Computed values

| formula | space group | method | total magnetic moment per atom [μB per atom] |
|---|---|---|---|
| B29C14N29 | Cm | r2SCAN+rVV10 | 0.0 |
| CdGa24PbAs26 | R3 | r2SCANh | 0.0 |
| V9Hg2B16 | P-3m1 | r²SCAN | 0.0 |
| Zn24Be3S26 | Cm | r²SCAN | 0.0 |
| Na7O(O2)(PO4) | P213 | r²SCAN | 0.0 |
| Pt2GeSi | P21/c | r²SCAN | 0.0 |
| PbSc4Hf2O12 | P1 | r²SCAN | 0.0 |
| K2BiNbO6 | R-3 | r²SCAN | 0.0 |
| CuZrTiO5 | P212121 | r2SCAN+U+rVV10 | 0.0 |
| SrCa8N6 | C2/m | r²SCAN | 0.0 |
| Ti5Si3B | P63/mcm | r²SCAN | 0.0 |
| NaMo3Se3 | Pnma | r2SCAN+rVV10 | 0.0 |